According to DFT (r2SCAN), a defect pair of F on the O site and F on the O site in cubic scandium oxide (in the q = -2 charge state) (remark: such values missed their lab check, which had only other elements) has an initial-state Sc 2p binding-energy shift from the perfect crystal (one atom 3.9 Å from the defect's centre) of -1.38 eV, an initial-state Sc 2p binding-energy shift from the perfect crystal (one atom 4.3 Å from the defect's centre) of -1.06 eV, an initial-state Sc 2p binding-energy shift from the perfect crystal (one atom 4.7 Å from the defect's centre) of -0.58 eV and an initial-state Sc 2p binding-energy shift from the perfect crystal (one atom 5.0 Å from the defect's centre) of -0.99 eV.